{"formula": "Zn5CaO6", "sg": "P3m1", "case": "neutral Zn vacancy (site 3 of 5), periodic cell with 36 atoms", "xc": "DFT (PBEsol)", "remark": "doubtful: the moment doesn't fit the electron count, so bands are partly filled on this k-mesh", "cell spin magnetic moment [Bohr magnetons]": 1.743, "maximum atom-resolved spin moment [Bohr magnetons]": 0.319}